First-principles data

[DFT-PBEsol] hexagonal Zr4AuSnC2 [P-6m2], neutral hydrogen interstitial, 32-atom cell, chemical potentials of the pure elements: formation energy = 0.12 eV
[DFT-r2SCAN] ramsdellite TiO2 [Pnma], Ca substituting for Ti, 6.25% Ca: largest spin moment on one atom = 0.481 μB
[DFT-PBEsol] monoclinic HfZrMo4O16 [C2]: electron effective mass = 1.60 m_e
[DFT-PBEsol] YAsO4 [P6222]: formation energy = -2.19 eV/atom